Rh5Ni in Cmmm was studied in PBEsol, where its calculated electronic band gap equals 0.00 eV.
Within PBEsol+DMFT, Al3CoTa4 in #8 is found to have a calculated electronic band gap of 0.00 eV.
C18H12F4 in P-1 was studied in r²SCAN+D3(BJ), where its calculated electronic band gap equals 1.58 eV.
F4Sn in #15 (under an applied pressure of 3 GPa) was studied in r²SCAN+D3(BJ), where its calculated electronic band gap equals 4.19 eV.
Nb2O6Pb in #51 was studied in HSE06, where its calculated electronic band gap equals 2.92 eV.
AlAsInSb in #26 was studied in PBEsol, where its calculated electronic band gap equals 0.25 eV.
Ba3CoCu2La6 in #163 was studied in HSEsol, where its calculated electronic band gap equals 0.00 eV.
C2LiO2 in #12 was studied in r²SCAN, where its calculated electronic band gap equals 2.54 eV.